First-principles data

- orthorhombic manganese zirconium tungsten oxide (Mn₂ZrWO₈) (space group Cmmm), (010)-oriented surface, film 7.0 angstroms in thickness: r2SCAN+rVV10 (remark: not the ground state) electron affinity (EA) 5.59 eV
- rhombohedral tantalum vanadium molybdenum oxide (TaVMo₂O₁₁) (space group R3m), 2D form, 1L: rev-vdW-DF2 (remark: doubtful) electron affinity (EA) 7.54 eV
- trigonal cesium cadmium bismuth bromide (CsCdBiBr₆) (space group P312), (112̄0)-oriented surface, film 14.5 angstroms in thickness: r2SCAN meta-GGA electron affinity (EA) 3.64 eV
- niobium tin sulfide (NbSn₃S₈), 2D form: HSE06 hybrid DFT (remark: doubtful: the k-points may have missed a band edge, or a crossing of bands) electron affinity (EA) 5.76 eV
- monoclinic beryllium copper gallium selenide (BeCuGaSe₃) (space group Cm), (010)-oriented surface, film 3.8 angstroms in thickness: HSE06 hybrid DFT electron affinity (EA) 3.25 eV
- In2PAs (space group Pca21), (100) surface, 7.3 Å film: r2SCAN+SOC electron affinity (EA) 3.86 eV
- (110) half-Heusler ZrPdGe surface (space group F4̄3m), film 4.3 angstroms in thickness: DFT-LDA electron affinity (EA) 4.10 eV
- (010) orthorhombic barium magnesium fluoride surface (space group Cmc2₁), film 7.3 angstroms in thickness: BEEF-vdW electron affinity (EA) 1.98 eV